DFT results

* [VOF3(H2O)2] in aqueous solution, distorted octahedral coordination, spin singlet: B3LYP-D4/C-PCM with no outer waters length of the O–H bond to the most positive H atom 0.973 angstrom, zero-point energy correction 156.2 kJ/mol, V coordination number 6
* [RuF2(OH)2(H2O)2]⁻ in aqueous solution, spin-1/2 octahedral complex: B3LYP-D4/C-PCM with no outer waters length of the O–H bond to the most positive H atom 0.973 angstrom, zero-point energy correction 210.1 kJ/mol, Ru coordination number 6
* [Ga(C7H6N2)(H2O)5]³⁺ in aqueous solution, octahedral, singlet, ligand bound by 1 ring N, protonated at ring N; ligand, in any protonation state: benzimidazole: B3LYP-D4/C-PCM with no outer waters length of the O–H bond to the most positive H atom 0.974 angstrom, zero-point energy correction 651.6 kJ/mol, Ga coordination number 6
* [Cu(C2H5O7P2)(OH)(H2O)2]2− in water, square pyramidal, doublet, ligand bound by 2 phosphoryl O, protonated at alcohol O and phosphoryl O; ligand, in any protonation state: 1-hydroxyethane-1,1-diphosphonate: B3LYP-D4/C-PCM with no outer waters length of the O–H bond to the most positive H atom 0.971 angstrom, zero-point energy correction 414.3 kJ/mol, Cu coordination number 5
* [Cu(CH3S)(H2O)4]⁺ dissolved in water, square pyramidal, doublet, ligand bound by 1 thiol S; ligand, in any protonation state: methanethiolate: B3LYP-D4/C-PCM with no outer waters length of the O–H bond to the most positive H atom 0.972 angstrom, zero-point energy correction 357.9 kJ/mol, Cu coordination number 5
* [ZnF2(H2O)4] in aqueous solution, octahedral, spin multiplicity 1: B3LYP-D4/C-PCM with no outer waters length of the O–H bond to the most positive H atom 0.971 angstrom, zero-point energy correction 258.5 kJ/mol, Zn coordination number 6
* aqueous [Pt(C3H4N2)(OH)(H2O)2]⁺, square planar, singlet, ligand bound by 1 ring N, protonated at ring N; ligand, in any protonation state: pyrazole: B3LYP-D4/C-PCM with no outer waters length of the O–H bond to the most positive H atom 0.975 angstrom, zero-point energy correction 362.8 kJ/mol, Pt coordination number 4
* [Al(C7H5O2)(H2O)5]²⁺ complex in water, octahedral, singlet, ligand bound by 1 carboxyl O; ligand, in any protonation state: benzoate: B3LYP-D4/C-PCM with no outer waters length of the O–H bond to the most positive H atom 0.972 angstrom, zero-point energy correction 609.5 kJ/mol, Al coordination number 6
* [MoOF2(OH)2]⁻ in aqueous solution, distorted trigonal bipyramidal, doublet: B3LYP-D4/C-PCM with no outer waters length of the O–H bond to the most positive H atom 0.972 angstrom, zero-point energy correction 87.5 kJ/mol, Mo coordination number 5
* [FeCl5(H2O)]2− in water, oct., spin mult. 6: B3LYP-D4/C-PCM with no outer waters length of the O–H bond to the most positive H atom 0.974 angstrom, zero-point energy correction 76.5 kJ/mol, Fe coordination number 6
* [PdCl3(OH)]2− in water, S = 0 state in square-planar geometry: B3LYP-D4/C-PCM with no outer waters length of the O–H bond to the most positive H atom 0.970 angstrom, zero-point energy correction 41.9 kJ/mol, Pd coordination number 4
* [Mg(H2O)6]²⁺ complex in water, octahedral, spin multiplicity 1: B3LYP-D4/C-PCM with no outer waters length of the O–H bond to the most positive H atom 0.970 angstrom, zero-point energy correction 380.1 kJ/mol, symmetric Mg–L stretch frequency (harmonic) 332 cm^-1, Mg coordination number 6
* aqueous [Fe(C4H5NO2)(OH)(H2O)4]²⁺, octahedral, sextet, ligand bound by 1 carbonyl O, protonated at amide N; ligand, in any protonation state: succinimidate: B3LYP-D4/C-PCM with no outer waters length of the O–H bond to the most positive H atom 0.972 angstrom, zero-point energy correction 535.0 kJ/mol, Fe coordination number 6
* [Ce(C2O4)2(H2O)4]⁻ in aqueous solution, dodecahedral, doublet, ligand bound by 4 carboxyl O; ligand, in any protonation state: oxalate: B3LYP-D4/C-PCM with no outer waters length of the O–H bond to the most positive H atom 0.970 angstrom, zero-point energy correction 378.4 kJ/mol, Ce coordination number 8
* [Ni(C3H4N2)(OH)(H2O)4]⁺ dissolved in water, octahedral, triplet, ligand bound by 1 ring N, protonated at ring N; ligand, in any protonation state: imidazole: B3LYP-D4/C-PCM with no outer waters length of the O–H bond to the most positive H atom 0.971 angstrom, zero-point energy correction 483.3 kJ/mol, Ni coordination number 6
* C10H15N2O8(1−) (solvent: water), singlet, protonated at amine N ×2 and carboxyl O; ligand, in any protonation state: ethylenediaminetetraacetate: B3LYP-D4/C-PCM with no outer waters length of the O–H bond to the most positive H atom 0.977 angstrom, zero-point energy correction 719.2 kJ/mol
* [TeO2(OH)4]2− in water, octahedral, spin multiplicity 1: B3LYP-D4/C-PCM with no outer waters length of the O–H bond to the most positive H atom 0.972 angstrom, zero-point energy correction 150.8 kJ/mol, Te coordination number 6
* [WO(C6H4O2)(OH)2(H2O)] in aqueous solution, distorted octahedral, singlet, ligand bound by 2 phenolic O; ligand, in any protonation state: catecholate: B3LYP-D4/C-PCM with no outer waters length of the O–H bond to the most positive H atom 0.972 angstrom, zero-point energy correction 373.0 kJ/mol, W coordination number 6
* aqueous [VO(OH)3], tetrahedral, singlet: B3LYP-D4/C-PCM with no outer waters length of the O–H bond to the most positive H atom 0.973 angstrom, zero-point energy correction 111.6 kJ/mol, V coordination number 4
* aqueous [Ce(C2H3O2)2(H2O)6]⁺, capped square antiprismatic, doublet, ligand bound by 3 carboxyl O; ligand, in any protonation state: acetate: B3LYP-D4/C-PCM with no outer waters length of the O–H bond to the most positive H atom 0.970 angstrom, zero-point energy correction 640.7 kJ/mol, Ce coordination number 9
* [Fe(CN)3(H2O)3]⁻ in aqueous solution, octahedral, quintet, ligand bound by 3 C; ligand, in any protonation state: cyanide: B3LYP-D4/C-PCM with no outer waters (remark: a species may have a lower form) length of the O–H bond to the most positive H atom 0.971 angstrom, zero-point energy correction 244.1 kJ/mol, Fe coordination number 6
* [Co(C2H8N2)2(H2O)2]²⁺ complex in water, octahedral, quartet, ligand bound by 4 amine N; ligand, in any protonation state: ethylenediamine: B3LYP-D4/C-PCM with no outer waters length of the O–H bond to the most positive H atom 0.970 angstrom, zero-point energy correction 731.1 kJ/mol, Co coordination number 6
* [Sr(C6H4O2)(H2O)6] in aqueous solution, distorted dodecahedral, singlet, ligand bound by 2 phenolic O; ligand, in any protonation state: catecholate: B3LYP-D4/C-PCM with no outer waters length of the O–H bond to the most positive H atom 0.970 angstrom, zero-point energy correction 594.0 kJ/mol, Sr coordination number 8
* [LaF3(OH)(H2O)3]⁻ in aqueous solution, distorted capped trigonal prismatic, singlet: B3LYP-D4/C-PCM with no outer waters length of the O–H bond to the most positive H atom 0.969 angstrom, zero-point energy correction 225.4 kJ/mol, La coordination number 7